Calculated properties

| formula | symmetry | theory | bulk modulus K [GPa] |
|---|---|---|---|
| LaScPt₂Zn | No. 119 | GGA-PBEsol | 112 |
| LaCuPt₂Zn₂ | No. 66 | SevenNet-0 (machine-learned potential) | 130 |
| RbVN₂ | No. 227 | PET-OMAD-S (machine-learned potential) | 110 |
| TiTa₂NbC₄ | No. 123 | SevenNet-l3i5 (machine-learned potential) | 299 |
| Ba₂Rh | No. 164 | GGA-PBEsol | 12 |
| BeZnPb₂Sb₃P | No. 1 | PET-OMat-S (machine-learned potential) | 44 |
| Mg₄RhAu | No. 123 | GGA-PBEsol | 69 |
| La₂AsO₂ | No. 139 | GGA-PBEsol | 69 |
| WAg₅ | No. 155 | EAM (force field) | 112 |
| NbCu3 | Pm-3m | SevenNet-0 (machine-learned potential) | 149 |
| SrCaHgP2 | Cmc21 | GGA-PBEsol | 52 |
| Na₂PdPtP₂S₈ | No. 69 | GGA-PBEsol | 23 |
| beta-AlGaO₃ | - | GGA-PBEsol | 181 |
| SrZn₂Al₂ | No. 123 | GGA-PBEsol | 63 |
| Sn2GeS3Se3 | P3m1 | PET-OMat-S+D3(BJ) (machine-learned potential) | 38 |
| ScAl₅N₆ | No. 157 | GGA-PBEsol | 189 |